crystal; case; functional; remark; result
amorphous SiOC (9 at.% C, no H, modeled as Si42C10O64); one Kr atom, bottleneck of one cell, ring = 7 Si + 7 O, d(bottleneck center–nearest atom) = 2.28 Å in the unperturbed host, guest–host d_min = 2.65 Å for Kr···O; r2SCAN on r2SCAN+rVV10 geometries; "not checked against measurements; the glass is a bond-switching model"; "barrier to permeation (highest point of the easiest path through the glass, relative to the free gas) 1.91 eV; barrier to diffusion (highest point of the easiest path through the glass, relative to the lowest site) 2.00 eV"
amorphous SiO2 of low density; one Ar atom, at one cell's bottleneck, in a ring of 9 Si and 9 O atoms, centred 2.78 Å from the nearest atom of the undisturbed glass, closest contact Ar to O 2.93 Å; r2SCAN on r2SCAN+rVV10 geometries; "not checked against measurements; the glass is a bond-switching model"; "barrier to permeation (highest point of the easiest path through the glass, relative to the free gas) 0.15 eV; barrier to diffusion (highest point of the easiest path through the glass, relative to the lowest site) 0.22 eV"
PSG with a 1:8 P:Si atomic ratio (modeled as Si32P4O74); one Kr atom, at the bottleneck of one simulation cell, within a ring of 9 Si, 1 P and 10 O, centered 2.29 Å from the nearest atom of the unperturbed glass, shortest contact Kr···O 2.78 Å; PBE0-D3(BJ) on r2SCAN+rVV10 geometries; "not checked against measurements; the glass is a bond-switching model"; "barrier to permeation (highest point of the easiest path through the glass, relative to the free gas) 1.52 eV; barrier to diffusion (highest point of the easiest path through the glass, relative to the lowest site) 1.47 eV"
a-C:H (36 at.% H, C96H54); one CO molecule; r2SCAN+rVV10; "not checked against measurements; the glass is a bond-switching model; for the intact gas, which may also react with the glass; in some cells a lower path may be missing"; "barrier to permeation (highest point of the easiest path through the glass, relative to the free gas, median over 5 cells) 1.65 eV; barrier to permeation with zero-point energy (highest point of the easiest path through the glass, relative to the free gas, median over 5 cells) 1.71 eV; barrier to diffusion (highest point of the easiest path through the glass, relative to the lowest site, median over 5 cells) 1.57 eV; barrier to diffusion with zero-point energy (highest point of the easiest path through the glass, relative to the lowest site, median over 5 cells) 1.60 eV"
amorphous SiOCN network in which 11% of the atoms are hydrogen (simulation cell Si40O40N18C10H14); one CH4 molecule; r2SCAN+rVV10; "not checked against measurements; the glass is a bond-switching model"; "barrier to permeation (highest point of the easiest path through the glass, relative to the free gas, median over 5 cells) 1.24 eV; barrier to permeation with zero-point energy (highest point of the easiest path through the glass, relative to the free gas, median over 5 cells) 1.38 eV; barrier to diffusion (highest point of the easiest path through the glass, relative to the lowest site, median over 5 cells) 1.62 eV; barrier to diffusion with zero-point energy (highest point of the easiest path through the glass, relative to the lowest site, median over 5 cells) 1.71 eV"
amorphous organosilicate dielectric (SiCOH) averaging 0.67 methyl groups per silicon atom (simulated as Si27C18O45H54); one Xe atom, bottleneck of one cell, d(center–nearest atom) = 1.8 Å in the unperturbed host, guest–host d_min = 2.89 Å for Xe···H; PBE0-D3(BJ) on r2SCAN+rVV10 geometries; "not checked against measurements; the glass is a bond-switching model; the top is approximate, as no saddle converged"; "barrier to permeation (highest point of the easiest path through the glass, relative to the free gas) 0.39 eV; barrier to diffusion (highest point of the easiest path through the glass, relative to the lowest site) 0.69 eV"
amorphous Si44N62H26 (a model of SiN:H at 20 at.% H concentration); one He atom, at the migration bottleneck of one model cell, inside a ring containing 6 Si and 6 N, centre 1.3 Å from the nearest atom of the guest-free glass, minimum guest–host distance 1.67 Å (He–H); r2SCAN on r2SCAN+rVV10 geometries; "not checked against measurements; the glass is a bond-switching model"; "barrier to permeation (highest point of the easiest path through the glass, relative to the free gas) 1.19 eV; barrier to diffusion (highest point of the easiest path through the glass, relative to the lowest site) 1.20 eV"
carbon-doped oxide (SiCOH) with one CH3 per Si (amorphous Si22C22O33H66 model); one N2 molecule, bottleneck of one cell, d(center–nearest atom) = 1.55 Å in the unperturbed host, guest–host d_min = 2.46 Å for N···H; r2SCAN+rVV10; "not checked against measurements; the glass is a bond-switching model; what the saddle joins is unconfirmed; the top is approximate, as no saddle converged"; "barrier to permeation (highest point of the easiest path through the glass, relative to the free gas) 0.25 eV; barrier to diffusion (highest point of the easiest path through the glass, relative to the lowest site) 0.46 eV; zero-point correction to the barrier to permeation 0.03 eV"